rocksalt barium monoselenide (space group No. 225)
functional: diffusion Monte Carlo on cohesion (with LDA's fixed nodes)
cohesive energy by diffusion Monte Carlo: 4.65 eV per atom
expt.: cohesive energy 186 kcal/mol (six-coordinate structure)

SnVO4 (space group I41md), start: HSE06
functional: G0W0 from HSE06
band gap by G0W0 from HSE06: 2.85 eV
least direct gap within one spin by G0W0 from HSE06: 2.89 eV
splitting of the conduction edge between the spins by G0W0 from HSE06: 0.00 eV
splitting of the valence edge between the spins by G0W0 from HSE06: 0.00 eV

SrCaYRuO6 (space group Pc)
functional: DFT-HSE06
calculated least direct gap: 2.83 eV

CaMg<sub>2</sub>Ni<sub>9</sub> (space group No. 166)
functional: DFT-r2SCAN
energy of formation: -0.12 eV/atom